{"formula": "Pd9TaY2", "sg": "P4/mmm", "xc": "DFT (r2SCAN)", "length of lattice vector a [Å]": 4.036, "c-axis lattice parameter [Å]": 12.12}
{"formula": "tetragonal molybdenum digermanide(100)", "case": "8.2 Å thick layer", "xc": "hybrid DFT (HSE06)", "theoretical bandgap energy [eV]": 0.00, "experimental value": "bulk MoGe2 (phase not stated): band gap = 0 eV (metallic, no gap)"}
{"formula": "Rb2RuI6", "sg": "Fm-3m", "case": "(111) surface, 12.7 Å film", "xc": "DFT (r2SCAN)", "WF [eV]": 5.46}
{"formula": "AlGa7SSe7", "sg": "P3m1", "xc": "r²SCAN+D3(BJ)", "length of lattice vector a [Å]": 3.731, "c-axis lattice parameter [Å]": 32.11}
{"formula": "Sc2Te", "sg": "C2/m", "xc": "DFT (PBEsol)", "V/N [Å³ per atom]": 25.4}
{"formula": "BrCa2FeO3", "sg": "P4/nmm", "case": "sheet, 1-layer", "xc": "HSE06+D3(BJ)", "remark": "not the ground state; doubtful", "E_vac − E_CBM [eV]": 4.38}
{"formula": "ZrTiO4 (zirconium titanate)", "sg": "P2/c", "xc": "DFT (r2SCAN)", "length of lattice vector a [Å]": 4.907, "lattice parameter b [Å]": 5.190, "c-axis lattice parameter [Å]": 5.053, "D_calc [g cm⁻³]": 5.285, "nearest-neighbor distance averaged over all atoms [Å]": 1.930, "cell angle beta (conventional cell) [°]": 97.41, "experimental value": "ZrTiO4 (orthorhombic, Pbcn): density = 5.15 g/cm³ (theoretical density from unit cell)"}
{"formula": "AuBa2N2", "sg": "P-1", "case": "neutral point defect V_N, 30-atom supercell, elemental reference states", "xc": "r²SCAN+D3(BJ)-ATM", "energy of formation [eV]": 0.93}
{"formula": "KNaSmTaO5", "sg": "P4/nmm", "case": "(100) surface, 5.7 Å film", "xc": "DFT (r2SCAN)", "E_surf [J/m^2]": 0.78}
{"formula": "AuLa3O6", "sg": "P2/m", "xc": "hybrid DFT (HSE06)", "E_onset (α = 10 μm⁻¹) [eV]": 4.338, "reflectivity at 589 nm [%]": 13.75, "refractive index at a wavelength of 589 nm": 2.179, "589 nm extinction coefficient": 0.000, "refractive index at a wavelength of 193 nm": 2.758, "193 nm extinction coefficient": 0.720}
{"formula": "HfO8Si2Ti", "sg": "Pm", "case": "point defect Zr_Hf, 1-in-4 replacement", "xc": "DD-RSH-CAM", "theoretical largest energy gap near the Fermi level [eV]": 5.047, "theoretical HOMO-LUMO gap [eV]": 5.047}
{"formula": "In2Al3As5", "sg": "Cm", "case": "(010) surface, 4.1 Å film", "xc": "hybrid DFT (HSE06)", "theoretical minimum direct band gap [eV]": 2.610}
{"formula": "O6Si2Zr(001)", "sg": "C2/c", "case": "5.1 Å thick layer", "xc": "r²SCAN+rVV10", "theoretical bandgap energy [eV]": 3.94}
{"formula": "Al2As6GaIn3", "sg": "Cm", "case": "point defect Pb_In (site 2 of 3), 1-in-9 replacement", "xc": "PET-OMAD-S (machine-learned potential)", "substitution energy [eV]": 1.07}
{"formula": "EuPdGe3", "sg": "I4mm", "case": "(100) surface, 6.6 Å film", "xc": "HISS", "DOS near E_F (about ±0.2 eV) [states/eV per atom]": 0.331, "spin polarization near the Fermi level [%]": 3.60, "max. atomic spin moment m_s [Bohr magnetons]": 6.976}
{"formula": "CaTiF6 (calcium hexafluorotitanate)", "sg": "Fm-3m", "case": "(110) face, 11.6 Å thick layer", "xc": "DFT-LDA", "ionization potential [eV]": 8.99}
{"formula": "GaSr3Zn3(001)", "sg": "P-1", "case": "14.6 Å thick layer", "xc": "rev-vdW-DF2", "remark": "doubtful: it includes the strain energy of another functional's geometry", "E_surf [J/m^2]": 0.78}
{"formula": "Al2Cu3Pt2(11-20)", "sg": "R3m", "case": "6.9 Å thick layer", "xc": "DFT (PBEsol)", "theoretical bandgap energy [eV]": 0.00}
{"formula": "FeHfP", "sg": "Pnma", "case": "point defect As_P, 1-in-8 replacement", "xc": "r²SCAN+SOC", "DOS near E_F (about ±0.4 eV) [states/eV per atom]": 0.624}
{"formula": "Sb3Se4", "sg": "R-3m", "xc": "r²SCAN+D3(BJ)", "ΔE_f [eV atom⁻¹]": -0.17}
{"formula": "LaScZn4", "sg": "F-43m", "case": "neutral point defect Sc_La, 24-atom supercell", "xc": "MS0", "DOS near E_F (about ±0.4 eV) [states/eV per atom]": 0.668}
{"formula": "Al2Co8Mn4SiSn", "sg": "C2/m", "xc": "SOGGA", "remark": "doubtful: it includes the strain energy of another functional's geometry", "ΔE_f [eV atom⁻¹]": -0.35}
{"formula": "NaSrVF6", "sg": "P312", "case": "neutral Sr interstitial, 27-atom cell, from the pure elements", "xc": "DFT (r2SCAN)", "energy of formation [eV]": -2.03}
{"formula": "Ga2O7Si2(010)", "sg": "P21/c", "case": "4.7 Å thick layer", "xc": "hybrid DFT (HSE06)", "theoretical minimum direct band gap [eV]": 4.304}